Computed values

PBEsol run on tetragonal AgMgSr₂ in No. 123 (remark: doubtful) finished: mean Fermi speed = 3.987 10⁵ m/s
TASK run on tetragonal ordered Ta₀.₃₇₅Nb₀.₆₂₅ in No. 123, neutral tantalum-site vacancy (VTa) (site 2 of 2), cell size N_atoms = 32 finished: electronic DOS in a window of about ±0.4 eV centered on the Fermi energy = 1.245 states/eV per atom
r2SCAN run on SrPtIn, (001) film, about 14 Å thick (on the ordered crystal's own axes), with Ni for the outermost Pt finished: electron work function = 3.36 eV
PBEsol run on K3Ag2AuAs2 in C2/m finished: orientationally averaged effective hole mass (harmonic average) = 0.395 m_0, isotropic shear modulus μ (Hill approximation) = 12.04 GPa, Hill-averaged Young's modulus = 31.48 GPa, ω_max(Γ) of the simulation cell = 239.2 1/cm, alloy formation enthalpy from the R3̄m parent compounds K₃Au₃As₂ and K₃Ag₃As₂ = -6.960 meV atom⁻¹, Poisson's ratio νH in the Hill approximation = 0.307
HSE06 run on trigonal Sc₃Sb₂S in No. 164, (101̄0) surface, film 13.6 angstroms in thickness finished: electronic DOS in a window of about ±0.2 eV centered on the Fermi energy = 0.294 states/eV per atom
HSE06 run on Sc2RhZn in Fm-3m, (110) surface, 4.6 Å film finished: computed energy gap = 0.00 eV
r2SCAN+D3(BJ)-ATM run on YHOS in P21/m, (010) surface, 3.9 Å film finished: EA = 1.86 eV
r2SCAN run on Hf3TiN in Pm-3m finished: Poisson's ratio νH in the Hill approximation = 0.254, longitudinal sound velocity vl (polycrystalline) = 4.961 km/s, S-wave velocity of the polycrystalline material = 2.850 km/s, Debye temperature derived from elastic moduli = 363.0 K
HSE12 run on tetragonal Zn₂HgTe₃ in No. 119 finished: electron effective mass = 0.09 m_0
HSE06 run on tetragonal MoKPO₅Cl in No. 129, (100) surface, film 6.4 angstroms in thickness finished: mean nearest-neighbour distance = 1.778 angstrom, height difference between the highest and lowest nuclei in the film = 6.508 angstrom, min. internuclear distance = 1.515 angstrom
HSE06 run on orthorhombic Ga₆Co₅ in No. 71 finished: electronic DOS in a window of about ±0.4 eV centered on the Fermi energy = 0.287 states/eV per atom
LDA run on chalcopyrite CuBSe2 in I-42d, Pt substituting for Cu, 1 in 10 (remark: doubtful: it includes the strain energy of another functional's geometry) finished: substitution energy E_sub = 1.42 eV